DFT results

When Li2BaSiO4 [I-42m] (+2% biaxial strain in the (100) plane, other dimensions held) is calculated with G0W0+BSE, the median photon energy of the optical transitions is 10.52 eV. When SnTiF<sub>6</sub> [Fm-3m] is calculated with PBEsol, the median photon energy of the optical transitions is 5.850 eV. We ran PBEsol on InAl<sub>3</sub>As<sub>3</sub>P [Amm2] (shear strain of +4.5% between the [100] and [001] directions) and found that its median photon energy of the optical transitions is 4.114 eV, its ΔE vs. the undeformed cell is 6.988 meV per atom and its shear stress τ is 2.121 GPa. We ran HSE06+BSE on Pb<sub>2</sub>GeO<sub>4</sub> [I4/mmm] and found that its median photon energy of the optical transitions is 5.854 eV. When AlB<sub>2</sub>P<sub>3</sub> [P6<sub>3</sub>mc] is calculated with MS-B86bl, the median photon energy of the optical transitions is 5.569 eV. When Na<sub>2</sub>Se<sub>5</sub> [C2/m] is calculated with r2SCAN, the median photon energy of the optical transitions is 2.717 eV. When Zr<sub>2</sub>Pd<sub>2</sub>InP [I-42d] (biaxially strained by +1.5% in the (100) plane) is calculated with PBEsol, the median photon energy of the optical transitions is 2.372 eV, the ΔE vs. the undeformed cell is 4.873 meV per atom and the mean biaxial stress (tension positive) is 2.686 GPa. We ran r2SCAN on LiNbO3-type ZnGeO<sub>3</sub> [R3c] (biaxially strained by -1.6% in the (11-20) plane) and found that its median photon energy of the optical transitions is 10.64 eV, its ΔE vs. the undeformed cell is 6.784 meV per atom and its mean biaxial stress (tension positive) is -6.936 GPa. We ran PBEsol on CsInBiH [P3m1] (biaxially strained by -1% in the (0001) plane) and found that its median photon energy of the optical transitions is 2.319 eV, its ΔE vs. the undeformed cell is 1.297 meV per atom and its mean biaxial stress (tension positive) is -0.578 GPa. When Cs4BiSbO5 [Cm] is calculated with r2SCAN, the median photon energy of the optical transitions is 7.720 eV. When YScO3 [Pnma] (-3% uniaxial strain along [001]) is calculated with PBEsol, the median photon energy of the optical transitions is 8.229 eV, the ΔE vs. the undeformed cell is 7.578 meV per atom and the σ<sub>uniaxial</sub> (tensile > 0) is -6.285 GPa. When Sr<sub>4</sub>Ga<sub>6</sub>O<sub>12</sub>S [I-43m] is calculated with mTASK, the median photon energy of the optical transitions is 12.53 eV. We ran r2SCAN on α-BaCu<sub>2</sub>Se<sub>2</sub> (biaxially strained by -1.5% in the (001) plane) and found that its median photon energy of the optical transitions is 4.307 eV, its ΔE vs. the undeformed cell is 4.000 meV per atom and its mean biaxial stress (tension positive) is -1.910 GPa. When Tl<sub>2</sub>ZnF<sub>4</sub> [I4/mmm] (biaxially strained by -2% in the (001) plane) is calculated with HSE06+BSE, the median photon energy of the optical transitions is 6.485 eV. We ran mTASK on SrCaSn<sub>2</sub>O<sub>6</sub> [P4/mmm] and found that its median photon energy of the optical transitions is 11.46 eV. When B<sub>4</sub>BiAsSb<sub>2</sub> [Amm2] (biaxially strained by -1.6% in the (001) plane) is calculated with G0W0+BSE, the median photon energy of the optical transitions is 4.747 eV. We ran PBEsol on PtTl2F6 [P-3m1] (+3% uniaxial strain along [1-100], other dimensions held) and found that its median photon energy of the optical transitions is 6.858 eV, its ΔE vs. the undeformed cell is 1.199 meV per atom and its σ<sub>uniaxial</sub> (tensile > 0) is 1.242 GPa. We ran PBEsol on paratellurite (TeO<sub>2</sub>) (biaxially strained by +3% in the (001) plane) and found that its median photon energy of the optical transitions is 5.424 eV, its ΔE vs. the undeformed cell is 6.017 meV per atom and its mean biaxial stress (tension positive) is 2.324 GPa. When MgCd3SeTe3 [P3m1] (-1.2% biaxial strain in the (0001) plane) is calculated with PBEsol, the median photon energy of the optical transitions is 4.298 eV, the ΔE vs. the undeformed cell is 2.279 meV per atom and the mean biaxial stress (tension positive) is -0.862 GPa. When WO<sub>3</sub> [P6<sub>3</sub>22] is calculated with SCAN, the median photon energy of the optical transitions is 4.329 eV. We ran TM on SrAl2O4 [P21] and found that its median photon energy of the optical transitions is 10.61 eV. When Cu<sub>2</sub>C<sub>2</sub>N<sub>2</sub>SeS [P3m1] is calculated with r2SCAN, the median photon energy of the optical transitions is 5.476 eV. When KBiTi<sub>2</sub>O<sub>6</sub> [R3] is calculated with MVS, the median photon energy of the optical transitions is 6.523 eV. We ran HSE06 on RbNiO<sub>6</sub>I [P312] (remark: doubtful: two programs disagree under PBEsol) and found that its median photon energy of the optical transitions is 6.542 eV. We ran revTPSS on Cs2SnCl4I2 [I4/mmm] and found that its median photon energy of the optical transitions is 7.738 eV. We ran PBEsol on Mg<sub>2</sub>PbZnTe<sub>4</sub> [Pm] and found that its median photon energy of the optical transitions is 3.708 eV. We ran HLE17 on CdMg<sub>3</sub>O<sub>4</sub> [Pmm2] and found that its median photon energy of the optical transitions is 9.522 eV. When Ba3V2O8 [R-3m] (-1% uniaxial strain along [1-100]) is calculated with r2SCAN, the median photon energy of the optical transitions is 7.996 eV, the ΔE vs. the undeformed cell is 0.511 meV per atom and the σ<sub>uniaxial</sub> (tensile > 0) is -0.836 GPa. We ran sX-LDA on MgAg2GeSe4 [C2] and found that its median photon energy of the optical transitions is 5.433 eV. We ran LDA on trigonal Se [P3<sub>1</sub>21] and found that its median photon energy of the optical transitions is 3.321 eV. When K<sub>6</sub>OSe<sub>2</sub> [P-3m1] (shear strain of +4.5% between the [1-100] and [0001] directions) is calculated with r2SCAN, the median photon energy of the optical transitions is 6.095 eV, the ΔE vs. the undeformed cell is 2.416 meV per atom and the shear stress τ is 0.584 GPa. When CaZnCdSeO<sub>6</sub> [R3] (lattice fixed to that of CaZnCdTeO<sub>6</sub>) is calculated with B3PW91, the median photon energy of the optical transitions is 10.40 eV.